Compound & Space group & Case & Method & Result \\
\hline
CsNa4Ca2Lu9O18 & C2/m & - & DFT (r2SCAN) & calculated density 6.81 g/cm^3; atomization energy per atom 6.17 eV per atom \\
monoclinic Ca2TiGeO6 & No. 14 & - & DFT (r2SCAN) & modulus of rigidity (G) 117 GPa; elastic modulus 293 GPa \\
rhombohedral Ti13Ir8Sn3O3 & No. 166 & (0001) surface & DFT (r2SCAN) & surface energy σ 1.58 J/m² \\
orthorhombic CaIr2Si & No. 63 & - & DFT (r2SCAN) & V/N 17.0 Å^3/atom \\
Ca2RhCu3 & R-3m & - & DFT (r2SCAN) & V/N 16.8 Å^3/atom \\
tetragonal Ta4W18AsP & No. 99 & - & DFT (PBEsol) & modulus of rigidity (G) 144 GPa; elastic modulus 370 GPa \\
rhombohedral Cu6Si & No. 166 & (10-17) surface & DFT (r2SCAN) & E_vac − EF 4.82 eV \\
tetragonal YGaN & No. 129 & - & DFT (r2SCAN) & E_form -1.17 eV per atom \\
monoclinic TlTiS4 & No. 14 & - & r²SCAN+rVV10 & V/N 23.7 Å^3/atom \\
orthorhombic Zn2OH(OH) & No. 36 & (0 1 0) surface & DFT (r2SCAN) & surface energy σ 0.06 J/m² \\
MnIr2Al4 & Immm & - & DFT (r2SCAN) & bulk modulus B0 170 GPa \\
rhombohedral MoOs2Ir2 & No. 166 & - & DFT (LDA) & modulus of rigidity (G) 212 GPa; elastic modulus 538 GPa \\